Simulation summary

Crystal & Method & Remark & Result \\
\hline
bilayer CuTe2Br & r2SCAN+rVV10 & this method failed a lab check: normal stiffness & kn 57.7 GPa/nm \\
interface between NiAl(110) and Al2O3(0001) (corundum structure) & r2SCAN+rVV10 & this method failed a lab check: a work of adhesion's change between two substrates & work of interfacial separation per unit area 1.44 J/m2; work of adhesion (capped at twice the metal surface energy) 1.44 J/m2; Young–Dupré contact angle 106 deg \\
cubic YPt3(100) with a cubic TiN(100) overlayer & r2SCAN+rVV10 & - & interface separation energy 3.22 J/m2; closest atomic contact across the interface 2.25 Å; work function difference (film minus the substrate) -2.65 eV \\
cubic BaSnO3(100) with a rhombohedral TlBiTe2(10-14) overlayer & r2SCAN+rVV10 & - & interface separation energy 0.691 J/m2; closest atomic contact across the interface 2.42 Å; dipole-induced potential shift at the interface 0.0585 eV \\